Computed values

Within r²SCAN+D3(BJ)-ATM, a neutral O-site vacancy (next to 1 O) in Ag₆TeO₈ (No. 148) (calculated in a cell of 30 atoms) is found to have an average DOS within approximately ±0.4 eV of the Fermi level of 0.437 states/eV per atom.
A sheet of PdNb2Te6 was studied in PBEsol, where its average DOS within approximately ±0.4 eV of the Fermi level equals 0.377 states/eV per atom.
Within r²SCAN+SOC, YRh4Ga2Al (R-3m) is found to have an average DOS within approximately ±0.4 eV of the Fermi level of 0.270 states/eV per atom.
Sn₄Cu₃PdLa₂ (No. 21) was studied in r²SCAN, where its average DOS within approximately ±0.4 eV of the Fermi level equals 0.421 states/eV per atom.